Calculated properties

Task: estimate the r2SCAN result for In1 Ni1 Pt2 [I4/mmm].
Answer: mean net atomic charge of Pt from Bader analysis -0.65 e, mean net atomic charge of Ni from Bader analysis 0.32 e and mean net atomic charge of In from Bader analysis 0.98 e

Task: estimate the r2SCAN result for Ir1 Si1 Te1 [P21/c].
Answer: Te 5p electron count per atom (filled states) 4.0 and mean energy of the filled tellurium 5p states measured from the valence band edge -3.61 eV

Q: What does r2SCAN give for SrRhZn [Pnma]?
A: The V_zz(Zn) is 2.72 ×10²¹ V/m², the asymmetry parameter η of the Zn EFG tensor is 0.35, the Zn quadrupolar coupling constant C_Q (absolute value) is 8.03 MHz and the highest pure quadrupole resonance frequency of zinc is 2.36 MHz.

Q: What does r2SCAN+U+rVV10 shifted to the HSE06 gap give for Cl8 Na1 Tl1 V2 [R-3]?
A: The direct absorption edge (α = 1 μm⁻¹) is 3.52 eV, the calculated optical absorption onset relative to E_g is 0.06 eV, the direct absorption edge (α = 10 μm⁻¹) is 3.66 eV, the absorption coefficient at 589 nm from direct transitions is 0.00 per μm and the theoretical maximum power conversion efficiency of a 0.5 μm thick solar cell from direct absorption is 1.2 %.

Task: estimate the r2SCAN result for MgCu2-type YbNi2.
Answer: plasma energy ħω_p 3.14 eV, Fermi velocity v_F (rms) 1.98 ×10⁵ m/s, product of resistivity and mean free path 12.8 ×10⁻¹⁶ Ω m² and spin polarization P of the electric current 27 %

Task: estimate the HSE06 result for Ce1 O2 Pb1 Pu1 [I4mm].
Answer: calculated energy band gap 0.00 eV

Task: estimate the r2SCAN+rVV10 result for Ca1 F10 Te2 [C2/c].
Answer: m_n* at 18° to the bc-plane normal 1.1 mₑ, electron mass parallel to the b-axis 1.5 mₑ and electron effective mass m_e* at 18° from c 3.4 mₑ

Task: estimate the r2SCAN result for Ga1 Hf1 Ir1 Rh1 [I-4m2].
Answer: Re(ε) at 633 nm 13 and imaginary relative permittivity (2nk) at 633 nm 16

Task: estimate the r2SCAN+U result for Co3 Mg2 O8 [P-1].
Answer: ΔE_f -1.58 eV/atom

Q: What does r2SCAN+rVV10 shifted to the HSE06 gap give for C14H7N4O12Rb [P-1]?
A: The refractive index n (λ → ∞) is 1.77, the optical permittivity ε_opt is 3.14, the real refractive index (589 nm) is 1.82, the long-wavelength Δn is 0.357, the optical anisotropy Δn (589 nm) is 0.396 and the Abbe no. is 19.

Task: estimate the r2SCAN result for the 193Ir Mössbauer spectrum of LaIrGa5 [P4/mmm].
Answer: chemical isomer shift of Ir relative to iridium metal 0.00 mm/s

Task: estimate the r2SCAN result for indium orthotantalate (InTaO4) [C2/m].
Answer: mean net atomic charge of In from Bader analysis 2.03 e, mean net atomic charge of Ta from Bader analysis 3.01 e and mean net atomic charge of O from Bader analysis -1.26 e